According to DFT (r2SCAN), bulk diffusion of niobium in bcc molybdenum (remark: this method missed its lab check) has a substitutional niobium energy relative to the most stable niobium state there of 0.00 eV and a substitutional niobium–molybdenum vacancy pair energy relative to the most stable niobium state there of 3.05 eV. According to DFT (PBEsol), Nb diffusion in bulk hcp Ru (remark: the same calculation in r2SCAN missed its lab check) has a substitutional niobium energy relative to the most stable niobium state there of 0.00 eV and a substitutional niobium–ruthenium vacancy pair energy relative to the most stable niobium state there of 2.90 eV.